BiSbSe<sub>3</sub> (R3m), at p = 4 GPa by vdW-DF-cx → V/N 25.1 A^3/atom
perovskite-type GdRh<sub>3</sub>B, uniaxial strain ε = -3.6% along [001] by DFT (LDA) → DOS within ~0.2 eV of E<sub>F</sub> 0.677 states/eV per atom, spin polarization near the Fermi level 0.11 %, largest atomic spin magnetic moment 6.907 μB
SiGe (R-3m), +3% biaxial strain in the (10-10) plane by hybrid DFT (HSE06) (remark: doubtful: the step to a band edge, which was taken from another method's bands, may not hold here) → theoretical band gap E<sub>g</sub> 0.51 eV [measured: Si0.5Ge0.5 (alloy, amorphous): optical gap = 1.43 eV (film, hydrogenated a-Si,Ge:H, about 50 at.% Ge, magnetron sputtered, Tauc plot)]
HfZr2TiO8 (Pm), +2.4% biaxial strain in the (001) plane, other dimensions held by WC → theoretical band gap E<sub>g</sub> 2.99 eV
H<sub>2</sub>TeO<sub>4</sub> (metatelluric acid) (P2<sub>1</sub>2<sub>1</sub>2<sub>1</sub>) by r2SCAN+D3(BJ) → electron effective mass 0.57 m₀
ordered KCl<sub>0.5</sub>Br<sub>0.5</sub> (R-3m) by DFT (LDA) → V/N 30.2 A^3/atom
AgAuSc<sub>2</sub>O<sub>4</sub> (P-6m2), with the lattice vectors of AgAuIn<sub>2</sub>O<sub>4</sub> by hybrid DFT (HSE06) → theoretical band gap E<sub>g</sub> 2.52 eV
Pb2TiSnO6 (Pmm2) by DFT (r2SCAN) → electron effective mass 0.60 m₀
V<sub>3</sub>As<sub>2</sub>Se<sub>3</sub> (P-62m) by SevenNet-0 (machine-learned potential) → ΔH<sub>f</sub> -0.22 eV/atom
ordered Ge<sub>0.625</sub>Si<sub>0.375</sub> (R3m), [0001] axis strained by +2.25%, remaining dimensions unchanged by DFT (PBEsol) → electron effective mass 0.16 m₀
ordered AlP<sub>0.5</sub>Sb<sub>0.5</sub> (P3m1) by DFT (PBE) → ρ 3.409 g cm⁻³, average nearest-neighbor distance 2.469 angstrom, lattice parameter a 4.128 angstrom, c-axis lattice parameter 6.822 angstrom, average distance from the P site to its 4 nearest neighbors 2.459 angstrom
ordered Ta<sub>0.5</sub>Nb<sub>0.5</sub>P (Pmm2) by DFT (r2SCAN) (remark: doubtful) → average Fermi velocity 3.615 10⁵ m/s
PtZnSeTe (P4/mmm) by optB88-vdW → ΔH<sub>f</sub> -0.20 eV/atom
Ge2SiN4 (Cc), +1.5% biaxial strain in the (001) plane by DFT (PBEsol) → mean biaxial stress (tension positive) 6.535 GPa
cubic perovskite strontium ferrate(IV), antiferromagnetic order between adjacent (111) planes by DFT (PBEsol) → V/N 11.1 A^3/atom
BaSrTi<sub>2</sub>O<sub>6</sub> (BST50) (Pmm2), uniaxial strain ε = +0.8% along [001] by SCAN (remark: doubtful) → directionally averaged hole effective mass (harmonic mean) 1.216 m₀
SnGeSTe (R3m), under biaxial strain of -1.2% in the (0001) plane by rev-vdW-DF2 → lowest zone-center optical phonon frequency (negative if imaginary) 62.45 cm⁻¹
CsAlH<sub>4</sub> (cesium aluminum hydride) (I-4m2), with the lattice vectors of RbAlH<sub>4</sub> by HSE06@PBE → theoretical band gap E<sub>g</sub> 5.33 eV
SbNbBi<sub>2</sub>Br<sub>2</sub> (P-6m2), with the lattice vectors of SbNbBi<sub>2</sub>I<sub>2</sub> by PBE+D3(BJ) → theoretical band gap E<sub>g</sub> 0.00 eV
Na<sub>4</sub>NiPdAs<sub>4</sub> (C2/m) by revPBE → DOS within ~0.2 eV of E<sub>F</sub> 0.166 states/eV per atom
ordered Sn<sub>0.8</sub>Si<sub>0.2</sub> (R-3m) by GFN1-xTB (tight binding) → elastic tensor component C<sub>44</sub> 9.91 GPa, ν (Hill average) 0.442, Vickers hardness H<sub>V</sub> from an empirical formula 1.057 GPa, longitudinal wave velocity of the polycrystalline aggregate 3.567 km s⁻¹, transverse acoustic velocity v<sub>T</sub> in polycrystalline form 1.148 km s⁻¹, Debye characteristic temperature from elastic data 123.3 K
Ti2HgN2 (P4mm), at 15 GPa by DFT (PBEsol) → DOS within ~0.2 eV of E<sub>F</sub> 0.396 states/eV per atom
Fe<sub>6</sub>GaAs (P-6m2), FM by DFT (LDA) → DOS within ~0.2 eV of E<sub>F</sub> 0.905 states/eV per atom, spin polarization near the Fermi level -17.35 %, largest atomic spin magnetic moment 2.108 μB
TaVCr2Co2 (Amm2) by DFT (PBE) → ΔH<sub>f</sub> -0.11 eV/atom